At the rVV10 level, VTaHf₂S₈ (P3m1) (remark: without LO-TO splitting) shows an ω_max(Γ) of 341 cm^-1. According to r²SCAN, In₃CuP₂Te₂ (P4̄m2) (remark: without LO-TO splitting) has an ω_max(Γ) of 310 cm^-1. According to PET-OMat-S (machine-learned potential), MnCuS2 (R-3m) (remark: without LO-TO splitting) has an ω_max(Γ) of 433 cm^-1. According to PBEsol, AgCuS (Cmcm) (-2% biaxial strain in the (001) plane) (remark: without LO-TO splitting) has an ω_max(Γ) of 330 cm^-1. At the MACE-MPA-0 (machine-learned potential) level, Hg₂AuAg₃O₈ (P1̄) (remark: without LO-TO splitting) shows an ω_max(Γ) of 538 cm^-1. At the PBEsol level, TaCsSb₂O₈ (C2/m) (remark: without LO-TO splitting) shows an ω_max(Γ) of 911 cm^-1. At the PET-OMat-S (machine-learned potential) level, Ir3Co2 (Cmmm) (remark: without LO-TO splitting) shows an ω_max(Γ) of 317 cm^-1. According to EAM (force field), Ni₃Au₃Co (Imm2) (remark: without LO-TO splitting) has an ω_max(Γ) of 246 cm^-1.